Task: estimate the optB88-vdW//r2SCAN+rVV10 result for the reaction O-H* + Hf(OtBu)4 → O-Hf(OtBu)3* + tBuOH (Hf(OtBu)4 = tetrakis(tert-butoxo)hafnium) at a full inhibitor layer of butylphosphonic acid (bound by BuPO3H2 + OH* → PC4H10O3* + H2O; 3.3 per nm²), less one molecule per cell, on amorphous HfO2 with 6.7 OH/nm² (1.19 nm² periodic slab model) (remark: not checked against measurements; a surface atom is drawn up, over an unknown barrier; an unconfirmed saddle; crowded by its periodic images; one patch of a glass that a learned potential made).
Answer: activation energy from the adsorbed state 0.93 eV